First-principles data

## C₂H₄* → 2 CH₂* on Rh(100)
harmonic transition-state theory on rev-vdW-DF2 results
remark: this method missed its lab check on barriers
log10 of the forward rate coefficient in s⁻¹ at 200 °C: 1.0
log10 of the forward rate coefficient in s⁻¹ at 300 °C: 3.0
log10 of the forward rate coefficient in s⁻¹ at 400 °C: 4.4
common logarithm of the rate constant of the back reaction in s⁻¹ per site, at 300 °C and unit coverages: 2.8
log10 γ at 300 °C, γ = reaction probability per gas-surface collision: -0.9

## cleavage of CH₃CH₂CH₂CH₂* into CH₃CH₂CH₂CH* and H* on Al/Cu-terminated η2-CuAl(001) (setting with b shortest and a longest)
harmonic transition-state theory on RPBE//rev-vdW-DF2 results
remark: the barrier may be too low, as DFT didn't follow the whole path
log10 of the forward rate coefficient in s⁻¹ at 200 °C: -7.1
log10 of the forward rate coefficient in s⁻¹ at 300 °C: -3.6
log10 of the forward rate coefficient in s⁻¹ at 400 °C: -1.2
common logarithm of the rate constant of the back reaction in s⁻¹ per site, at 300 °C and unit coverages: 1.3

## conversion of adsorbed Ir(acac)3 into adsorbed Ir(CH₃C(O)CC(CH₃)O)(acac)2 plus adsorbed H on Ir(111) covered beforehand with 15.5 Zn per nm², 1.61 nm² cell, acac: acetylacetonate
harmonic transition-state theory on optB88-vdW//rev-vdW-DF2 results
remark: the same calculation in rev-vdW-DF2 missed its lab check on clean surfaces' barriers; the barrier may be too high, as the path starts above the reactants' lowest state; may be too fast, as any rise to the separated fragments isn't counted
log10 of the forward rate coefficient in s⁻¹ at 200 °C: -12.8
log10 of the forward rate coefficient in s⁻¹ at 300 °C: -8.7
log10 of the forward rate coefficient in s⁻¹ at 400 °C: -5.8
log10 γ at 300 °C, γ = reaction probability per gas-surface collision: -21.3

## reaction (Cp)* → cyclo[CCHCHCHCH]* + H* on Mo/Si-terminated tetragonal MoSi2(110)
harmonic transition-state theory on rev-vdW-DF2 results
remark: this method missed its lab check on barriers
log10 of the forward rate coefficient in s⁻¹ at 200 °C: 6.3
log10 of the forward rate coefficient in s⁻¹ at 300 °C: 7.7
log10 of the forward rate coefficient in s⁻¹ at 400 °C: 8.7
common logarithm of the rate constant of the back reaction in s⁻¹ per site, at 300 °C and unit coverages: 6.0

## the reaction CF* → C* + F* on Ru(0001) precovered with 5.9 N per nm², 1.02 nm² cell
harmonic transition-state theory on optB88-vdW//rev-vdW-DF2 results
remark: the same calculation in rev-vdW-DF2 missed its lab check on clean surfaces' barriers
log10 of the forward rate coefficient in s⁻¹ at 200 °C: -3.1
log10 of the forward rate coefficient in s⁻¹ at 300 °C: -0.3
log10 of the forward rate coefficient in s⁻¹ at 400 °C: 1.6
common logarithm of the rate constant of the back reaction in s⁻¹ per site, at 300 °C and unit coverages: 2.9

## reaction cyclo[CH2CH2CH2CHCHCH]* → chd* + H* on Si/Ti-terminated Ti5Si3(0001), chd: 1,3-cyclohexadiene
harmonic transition-state theory on r2SCAN+rVV10//rev-vdW-DF2 results
remark: the same calculation in rev-vdW-DF2 missed its lab check on barriers; run without spin, with rev-vdW-DF2's change with spin added; the program warned about an electronic state
log10 of the forward rate coefficient in s⁻¹ at 200 °C: 6.8
log10 of the forward rate coefficient in s⁻¹ at 300 °C: 7.8
log10 of the forward rate coefficient in s⁻¹ at 400 °C: 8.5
common logarithm of the rate constant of the back reaction in s⁻¹ per site, at 300 °C and unit coverages: -2.3

## the reaction CpH* → (Cp)* + H* on Al-terminated D023-ZrAl3(110)
harmonic transition-state theory on rev-vdW-DF2 results
remark: this method missed its lab check on barriers
log10 of the forward rate coefficient in s⁻¹ at 200 °C: 5.3
log10 of the forward rate coefficient in s⁻¹ at 300 °C: 6.7
log10 of the forward rate coefficient in s⁻¹ at 400 °C: 7.7
common logarithm of the rate constant of the back reaction in s⁻¹ per site, at 300 °C and unit coverages: 3.1
log10 γ at 300 °C, γ = reaction probability per gas-surface collision: -0.8

## reaction Ti(N(CH3)2)3(Cp)* → Ti(cyclo[CCHCHCHCH])(N(CH3)2)3* + H* on Si-terminated C54-TiSi2(111) precovered with 8.8 Si per nm², 1.82 nm² cell
harmonic transition-state theory on rev-vdW-DF2 results
remark: this method missed its lab check on clean surfaces' barriers; the search may have missed a lower arrangement of the layer; the barrier may be too low, as DFT didn't follow the whole path; may be too fast, as any rise to the separated fragments isn't counted
log10 of the forward rate coefficient in s⁻¹ at 200 °C: 2.8
log10 of the forward rate coefficient in s⁻¹ at 300 °C: 4.5
log10 of the forward rate coefficient in s⁻¹ at 400 °C: 5.8
log10 γ at 300 °C, γ = reaction probability per gas-surface collision: -3.9

## the reaction TaCp2N* → TaCp2* + N* on N-terminated ε-TaN(10-11)
harmonic transition-state theory on r2SCAN+rVV10//rev-vdW-DF2 results
remark: the same calculation in rev-vdW-DF2 missed its lab check on barriers; an adsorbate's ring lies on the surface, and has nearly left its metal; the saddle has no imaginary mode on a rigid slab; the barrier may be far too high, as the path may not begin at the reactant's lowest pose
log10 of the forward rate coefficient in s⁻¹ at 200 °C: -4.6
log10 of the forward rate coefficient in s⁻¹ at 300 °C: -1.8
log10 of the forward rate coefficient in s⁻¹ at 400 °C: 0.3

## reaction MoCp2Cl2* → MoCpCl2* + (Cp)* on Mo(110) precovered with 6.8 Cl per nm², 1.75 nm² cell
harmonic transition-state theory on optB88-vdW//rev-vdW-DF2 results
remark: the same calculation in rev-vdW-DF2 missed its lab check on clean surfaces' barriers; an adsorbed state may be short-lived; the path may rise further; only an estimate, as no saddle converged; may be too fast, as any rise to the separated fragments isn't counted
log10 of the forward rate coefficient in s⁻¹ at 200 °C: -1.8
log10 of the forward rate coefficient in s⁻¹ at 300 °C: 0.6
log10 of the forward rate coefficient in s⁻¹ at 400 °C: 2.4

## reaction Hf(N(CH3)2)3Cp(NH)* + H* → Hf(N(CH3)2)2Cp(NH)* + HN(CH3)2* on Hf/N-terminated HfN(100)
harmonic transition-state theory on r2SCAN+rVV10//rev-vdW-DF2 results
remark: the same calculation in rev-vdW-DF2 missed its lab check on barriers; a much lower path may exist; only an estimate, as no saddle converged
log10 of the forward rate constant in s⁻¹ at 200 °C, per site at unit coverages: -9.5
log10 of the forward rate constant in s⁻¹ at 300 °C, per site at unit coverages: -5.6
log10 of the forward rate constant in s⁻¹ at 400 °C, per site at unit coverages: -2.9
common logarithm of the rate constant of the back reaction in s⁻¹ per site, at 300 °C and unit coverages: -1.5

## elementary step SiH₃Cl* → SiH₂Cl* + H* on the Co/Si-terminated CoSi(100) surface precovered by 3.2 Me-amd nm⁻², 1.56 nm² cell, Me-amd: N,N'-dimethylacetamidinate
harmonic transition-state theory on optB88-vdW//rev-vdW-DF2 results
remark: the same calculation in rev-vdW-DF2 missed its lab check on clean surfaces' barriers; the surface itself rearranges; the layer rearranges into a higher form than its reference, and a lower one may exist; it may split as it lands; the layer has a lower arrangement that the search missed
log10 of the forward rate coefficient in s⁻¹ at 200 °C: 11.5
log10 of the forward rate coefficient in s⁻¹ at 300 °C: 11.9
log10 of the forward rate coefficient in s⁻¹ at 400 °C: 12.1

## loss of one I atom from adsorbed AlI₂ to the surface, forming AlI* and I*, on Al-terminated NiAl(100)
harmonic transition-state theory on optB88-vdW//rev-vdW-DF2 results
remark: the same calculation in rev-vdW-DF2 missed its lab check on barriers; an adsorbate has partly split
log10 of the forward rate coefficient in s⁻¹ at 200 °C: 10.5
log10 of the forward rate coefficient in s⁻¹ at 300 °C: 10.7
log10 of the forward rate coefficient in s⁻¹ at 400 °C: 10.9

## the reaction cyclo[CH2CH2CH2CHCH]* → cyclo[CH2CH2CHCHCH]* + H* on Mo/N-terminated β-Mo2N(001)
harmonic transition-state theory on optB88-vdW//rev-vdW-DF2 results
remark: the same calculation in rev-vdW-DF2 missed its lab check on barriers
log10 of the forward rate coefficient in s⁻¹ at 200 °C: 9.6
log10 of the forward rate coefficient in s⁻¹ at 300 °C: 10.1
log10 of the forward rate coefficient in s⁻¹ at 400 °C: 10.5
common logarithm of the rate constant of the back reaction in s⁻¹ per site, at 300 °C and unit coverages: 6.3
log10 γ at 300 °C, γ = reaction probability per gas-surface collision: 0.0

## reaction Pt(CH3)3(Cp)* + H* → Pt(CH3)3* + CpH* on Pt(111)
harmonic transition-state theory on rev-vdW-DF2 results
remark: this method missed its lab check on barriers; only an estimate, as no saddle converged
log10 of the forward rate constant in s⁻¹ at 200 °C, per site at unit coverages: 6.8
log10 of the forward rate constant in s⁻¹ at 300 °C, per site at unit coverages: 8.1
log10 of the forward rate constant in s⁻¹ at 400 °C, per site at unit coverages: 8.9
common logarithm of the rate constant of the back reaction in s⁻¹ per site, at 300 °C and unit coverages: -9.5

## the reaction W(CH3)Br4* + H* → WBr4* + CH4* on W(110)
harmonic transition-state theory on r2SCAN+rVV10//rev-vdW-DF2 results
remark: the same calculation in rev-vdW-DF2 missed its lab check on barriers; the barrier may be far too high, as the path may not begin at the reactant's lowest pose; the path's real top is probably higher; only an estimate, as no saddle converged
log10 of the forward rate constant in s⁻¹ at 200 °C, per site at unit coverages: 4.8
log10 of the forward rate constant in s⁻¹ at 300 °C, per site at unit coverages: 6.4
log10 of the forward rate constant in s⁻¹ at 400 °C, per site at unit coverages: 7.4
common logarithm of the rate constant of the back reaction in s⁻¹ per site, at 300 °C and unit coverages: 4.4

## CCHCHCHCC* → CCHCHCHC* + C* on Al/Ru-terminated RuAl(110)
harmonic transition-state theory on r2SCAN+rVV10//rev-vdW-DF2 results
remark: the same calculation in rev-vdW-DF2 missed its lab check on barriers; the slab's lower magnetic state isn't used
log10 of the forward rate coefficient in s⁻¹ at 200 °C: 0.1
log10 of the forward rate coefficient in s⁻¹ at 300 °C: 2.2
log10 of the forward rate coefficient in s⁻¹ at 400 °C: 3.8
common logarithm of the rate constant of the back reaction in s⁻¹ per site, at 300 °C and unit coverages: -4.5

## SiHCl₃(ads) → SiHCl₂(ads) + Cl(ads) on Si-terminated NbSi₂(10-12), CH₃O-precovered at 3.9 nm⁻², 1.53 nm² cell
harmonic transition-state theory on optB88-vdW//rev-vdW-DF2 results
remark: the same calculation in rev-vdW-DF2 missed its lab check on clean surfaces' barriers; it may split as it lands; the path may rise further; only an estimate, as no saddle converged; may be too fast, as any rise to the separated fragments isn't counted
log10 of the forward rate coefficient in s⁻¹ at 200 °C: 7.7
log10 of the forward rate coefficient in s⁻¹ at 300 °C: 8.5
log10 of the forward rate coefficient in s⁻¹ at 400 °C: 9.0

## the reaction COOH* → CO* + OH* on Al/Cu-terminated θ-CuAl2(101)
harmonic transition-state theory on optB88-vdW//rev-vdW-DF2 results
remark: the same calculation in rev-vdW-DF2 missed its lab check on barriers; the saddle is mainly another motion than the bond's breaking
log10 of the forward rate coefficient in s⁻¹ at 200 °C: 6.8
log10 of the forward rate coefficient in s⁻¹ at 300 °C: 8.0
log10 of the forward rate coefficient in s⁻¹ at 400 °C: 8.8
common logarithm of the rate constant of the back reaction in s⁻¹ per site, at 300 °C and unit coverages: 2.3

## reaction Ni(dmap)* + H* → Ni* + Hdmap* on Al-terminated Ni2Al3(10-11), Hdmap: 1-dimethylamino-2-propanol, dmap: 1-dimethylamino-2-propoxide
harmonic transition-state theory on RPBE//rev-vdW-DF2 results
remark: the saddle is only one stage's, and another may be higher; DFT didn't follow the whole path
log10 of the forward rate constant in s⁻¹ at 200 °C, per site at unit coverages: -9.5
log10 of the forward rate constant in s⁻¹ at 300 °C, per site at unit coverages: -5.5
log10 of the forward rate constant in s⁻¹ at 400 °C, per site at unit coverages: -2.7
common logarithm of the rate constant of the back reaction in s⁻¹ per site, at 300 °C and unit coverages: 12.1